Calculated properties

[HSE06+D3(BJ)] Mo4ReS9Te (space group Cm), -2.4% biaxial strain in the (001) plane: density of states within about 0.4 eV of the Fermi level = 0.288 states/eV per atom, spin polarisation near the Fermi level = 20.22 %, largest spin moment on one atom = 0.543 μB
[HSE12s] Ag4InGa (space group #63): density of states within about 0.4 eV of the Fermi level = 0.203 states/eV per atom
[HSE] HfZrTaNbSn2 (space group #40): density of states within about 0.4 eV of the Fermi level = 0.418 states/eV per atom
[HSE] Ga (space group R-3m), -2.25% biaxial strain in the (0001) plane, other dimensions held: density of states within about 0.4 eV of the Fermi level = 0.138 states/eV per atom